{"compound": "interstitial O in amorphous InGaZnO4 of low density (5.24 g/cm³)", "method": "DD-PBE0", "remark": "a learned potential made the glass; not checked against measurements, and a related check on crystals missed", "standard deviation of the (0/-2) charge transition level over sites [eV]": 0.19, "intersite standard deviation of the height of the (0/-2) level above the top of the valence band [eV]": 0.21}